First-principles data

compound  theory  remark  log10 of the desorption rate constant in s⁻¹ (200 °C)  log10 of the desorption rate constant in s⁻¹ (300 °C)  log10 of the desorption rate constant in s⁻¹ (400 °C)
Al(CH3CH(CH3)O)(N(CH3)2)2 adsorbed on Al-terminated Al3Ti(110)  detailed balance with unit sticking on rev-vdW-DF2  this method missed its lab check on binding energies  -9.7  -4.3  -0.5